First-principles data

## Cs3Au2I (P4/mmm)
vdW-DF2 results
remark: without LO-TO splitting
highest optical phonon frequency at Γ: 77 1/cm

## Cd4MgS3Te2 (Cm)
MACE-MPA-0 (machine-learned potential) results
remark: without LO-TO splitting
highest optical phonon frequency at Γ: 301 1/cm

## NaMnAsO4 (I-4)
DFT (PBEsol) results
remark: without LO-TO splitting
highest optical phonon frequency at Γ: 773 1/cm

## Zn2InP2 (I4/mmm)
DFT (PBEsol) results
remark: without LO-TO splitting
highest optical phonon frequency at Γ: 272 1/cm

## Zr2VW3 (P4/mmm)
DFT (PBEsol) results
remark: without LO-TO splitting
highest optical phonon frequency at Γ: 275 1/cm

## MgAlInHfO6 (R3)
DFT (PBEsol) results
remark: without LO-TO splitting
highest optical phonon frequency at Γ: 683 1/cm

## In2Ga3N2Sb3 (R3m)
PET-MAD-S 1.6 (machine-learned potential) results
remark: without LO-TO splitting
highest optical phonon frequency at Γ: 597 1/cm

## Mn5Fe (Cmmm)
PET-OMat-S (machine-learned potential) results
remark: without LO-TO splitting
highest optical phonon frequency at Γ: 283 1/cm

## Rb2SrZn2S4 (C2/m)
DFT (PBEsol) results
remark: without LO-TO splitting
highest optical phonon frequency at Γ: 321 1/cm

## Co6Pd5Ni (Immm)
PET-OMat-S (machine-learned potential) results
remark: doubtful: it relaxed to a cell whose proportions differ from the given one's by over 8%; without LO-TO splitting
highest optical phonon frequency at Γ: 234 1/cm

## AgCuIn (P-6m2)
PET-MAD-S 1.6 (machine-learned potential) results
remark: without LO-TO splitting
highest optical phonon frequency at Γ: 190 1/cm

## MgYRh2Ge2 (P-3m1)
MACE-MPA-0 (machine-learned potential) results
remark: without LO-TO splitting
highest optical phonon frequency at Γ: 305 1/cm

## WCu8 (I4/mmm)
PET-OMat-S (machine-learned potential) results
remark: without LO-TO splitting
highest optical phonon frequency at Γ: 236 1/cm

## Ti2W3Sn (Cmmm)
PET-OMat-S (machine-learned potential) results
remark: without LO-TO splitting
highest optical phonon frequency at Γ: 265 1/cm

## Li2NbVTe4 (P-6m2)
r2SCAN meta-GGA results
remark: without LO-TO splitting
highest optical phonon frequency at Γ: 339 1/cm

## TaRhGa (Pnma)
DFT (PBEsol) results
remark: without LO-TO splitting
highest optical phonon frequency at Γ: 279 1/cm